| Formula | Space group | System | Method | CBM depth below vacuum [eV] |
|---|---|---|---|---|
| AlGa2SbAs2 (11-20) surface | P3m1 | 8.2-Å-thick slab | r2SCAN meta-GGA | 3.98 |